Computed values

compound  symmetry  method  result
ZrNiPd2  P4/mmm  r²SCAN  electron occupation of the 4d subshell per zirconium atom 2.9; occupied Zr 4d band centre relative to E_F -4.05 eV; electron occupation of the 3d subshell per nickel atom 8.9; occupied Ni 3d band centre relative to E_F -2.45 eV; electron occupation of the 4d subshell per palladium atom 9.2; occupied Pd 4d band centre relative to E_F -4.55 eV
NiLuGe  Pnma  r²SCAN  reflectance at 450 nm 41 %; reflectance at 550 nm 47 %; reflectance at 633 nm 50 %; reflectance at 650 nm 51 %
YNa3F7  Cm  r²SCAN  magnetization M 0.09 μ_B/atom
CuIr3La2Si4  P-4m2  r²SCAN  Drude plasma frequency 3.98 eV; rms band velocity at the Fermi level 4.48 ×10⁵ m/s; figure of merit ρ_0λ 15.1 ×10⁻¹⁶ Ω m²; ħω_p,min 2.04 eV; largest principal plasma frequency 4.66 eV; ρ_0λ along the best axis 11.4 ×10⁻¹⁶ Ω m²
TiZrBa2N4  P4mm  r²SCAN shifted to the HSE06 gap  calculated blueshift of the absorption onset from the bandgap 0.00 eV; direct absorption onset at α = 10 μm⁻¹ 2.99 eV; α_direct at λ = 589 nm 4.7 per μm; theoretical maximum power conversion efficiency of a 0.5 μm thick solar cell from direct absorption 24.1 %
ZnTi4N2S  P-6m2  r²SCAN  Drude plasma frequency 2.81 eV; rms band velocity at the Fermi level 2.75 ×10⁵ m/s; figure of merit ρ_0λ 18.6 ×10⁻¹⁶ Ω m²; ħω_p,min 2.31 eV; largest principal plasma frequency 3.02 eV; ρ_0λ along the best axis 15.6 ×10⁻¹⁶ Ω m²
Ga3Hf2  Fdd2  r²SCAN  wavelength of the reflectance dip 420 nm; reflectance at the dip 46 %
NpTl2O4  I4/mmm  r²SCAN shifted to the HSE06 gap  n(E ⊥ c) at 589 nm 2.33; index of refraction along c at a wavelength of 589 nm 2.37